DFT results

NbMoAl10 (space group R-3), Mo_Al⁰ (next to 9 Al and 3 Nb), 48-atom cell
functional: r2SCAN
density of states within about 0.4 eV of the Fermi energy: 0.250 states/eV per atom

HfPtSi2 (space group Pmc21), (010) surface, 6.8 Å film
functional: r2SCAN
E_vac − EF: 3.50 eV

Ga2AlP3 (space group Imm2), (100) surface plane, 7.7 Å film
functional: PET-OMAD-S (machine-learned potential)
specific surface energy: 0.92 J/m2

Hf3ZrCN (space group Amm2), (010) surface, 15.1 Å film
functional: PBEsol
average nearest-neighbor distance: 2.219 Å
film thickness (nucleus to nucleus): 14.12 Å
closest atom–atom distance: 2.174 Å

ordered Ga0.5Al0.5P (space group P3m1), (11-20) surface plane, 7.7 Å film
functional: HSE06@PBE
electron affinity χ: 3.65 eV

WMoSTe3 (space group P3m1), neutral Te interstitial, 24-atom cell, from the pure elements
functional: r2SCAN+rVV10
defect formation enthalpy ΔHf: 4.20 eV

ordered In0.5Ga0.5Se (space group P6_3mc), isolated sheet, 4 layers
functional: LDA
hole effective mass mh* harmonically averaged over directions: 1.329 m_e

In2Te5 (space group I4/m), (100) surface plane, 4.0 Å film
functional: PBEsol
average nearest-neighbor distance: 2.823 Å
film thickness (nucleus to nucleus): 2.997 Å
closest atom–atom distance: 2.785 Å